First-principles data

Task: estimate the SCAN result for HfZrSiGeO8 [No. 119].
Answer: energy of mixing from HfZrSi2O8 and HfZrGe2O8 in the I-4m2 structure 9.435 meV/atom